Calculated properties

crystal & symmetry & case & theory & result \\
\hline
Al$_8$YZr$_3$ & P3m1, trigonal & vanadium substituting for Zr (next to 12 Al, 3 Y and 1 Zr), substitution level 1/9 & PBEsol & mean density of states in a window of roughly ±0.4 eV centred on E$_F$ 0.427 states/eV per atom; spin polarization ratio near the Fermi energy -0.30 %; total magnetization of the cell 2.16 Bohr magnetons; maximum spin magnetic moment on a single atom 1.864 Bohr magnetons \\
Pd4AuIn3 & P4/mmm & neutral In vacancy (site 3 of 3), 32-atom cell & mBEEF & mean density of states in a window of roughly ±0.4 eV centred on E$_F$ 0.376 states/eV per atom \\
NbAlC & P4/nmm & neutral C vacancy, 48-atom cell & vdW-DF3-opt2 & mean density of states in a window of roughly ±0.4 eV centred on E$_F$ 0.460 states/eV per atom \\
Cu$_4$IrNb & F-43m, cubic & neutral Cu-on-Ir antisite defect (Cu$_{\mathrm{Ir}}$), 24-atom host supercell & HSE06 & mean density of states in a window of roughly ±0.4 eV centred on E$_F$ 0.308 states/eV per atom \\